| crystal | symmetry | theory | mean separation ⟨d⟩ between vanadium and its 8 closest neighbors [Å] |
|---|---|---|---|
| HfVMnSi2 | C2/m | r2SCAN | 2.695 |